Formula, Space group, Method, Formation energy per atom [eV per atom]
monoclinic Lu3BiMo2O12, P2, r2SCAN+U, -2.76
cubic ScNb, Pm-3m, r2SCAN, 0.28
trigonal ScGa2RhO6, P-3m1, r2SCAN, -2.21
orthorhombic InGaP2, Pmc21, r2SCAN+rVV10, -0.41
tetragonal Ba2Pd, P4/mmm, PBEsol, -0.33
LaPaO4, R-3m, HSE06, -3.86
orthorhombic Sc3InO6, Pcca, r2SCAN, -3.34
GaIrSe3, R3m, r2SCAN+D4, -0.51
hexagonal RbBeP, P63/mmc, r2SCAN+rVV10, -0.52
orthorhombic V4Mo2Si5, Ibam, r2SCAN, -0.54
LiYMgWN4, P21/c, r2SCAN, -1.18
double perovskite Ca2AlTaO6, -, r2SCAN, -3.37
rhombohedral AuGeP, R3m, r2SCAN, -0.13
monoclinic HgSbO3, C2/m, HSE06, -1.08
hexagonal Pr23Os7Tl4, P63mc, r2SCAN, -0.20
orthorhombic ZnGa2HfN4, Pmn21, r2SCAN, -0.85
Bi2Re2O7, Fd-3m, r2SCAN, -1.41
rhombohedral In7Ge2P7, R3m, r2SCAN+rVV10, -0.25
cubic Bi3Rh3O11, Pn-3, r2SCAN, -1.11
Y4PtGa12, Im-3m, r2SCAN, -0.67
Ca3Mg6Si5, P4mm, r2SCAN, -0.36
rhombohedral LiZn3, R32, r2SCAN, -0.17
Na2CuOsO6, I4/m, r2SCAN+U, -1.30
orthorhombic KNiO2, Pbca, r2SCAN+U, -1.20
tetragonal TiW2O, P4/nmm, r2SCAN+rVV10, -1.28
Ta3VMo2Si12, C222, r2SCAN, -0.43
Rb3Au3Zn4, P21/m, r2SCAN, -0.24
orthorhombic Sr2AuO3, Immm, r2SCAN, -2.08
rhombohedral RhBO3, R-3c, HSE06, -1.74
Ti2MoC2, C2/m, r2SCAN, -0.66
alpha-Zr, P63/mmc, r2SCAN, 0.01
orthorhombic PbMnTaO5, Pbam, r2SCAN, -2.31